DFT results

Compound  Symmetry  Functional  K_0 [GPa]  lab value
Sn2ThO4  I4/mmm  r2SCAN+rVV10  65  -
Ti4Pb2O9F2  C2/m  r²SCAN  130  -
Al3AsS3  Pmn21  r2SCAN+rVV10  43  -
Al16CuPd6Sc6  Immm  r²SCAN  121  -
RuMg3O4  I-43m  r²SCAN  186  -
potassium fluoride  P63/mmc  r2SCAN+rVV10  38  KF (rocksalt, Fm-3m): bulk modulus 30.5 GPa (293 K)
W2Ta2KN5  P-6m2  GGA-PBEsol  260  -
Mn8Co6Si4Bi5  Cmmm  r²SCAN  74  -
CdCa2O3  Immm  r2SCAN+rVV10  129  -
CaCdAsO5H  C2/c  r²SCAN  81  -
ZnBe2N2  P-3m1  r²SCAN  213  -
MoBi12O20  I23  GGA-PBEsol  40  -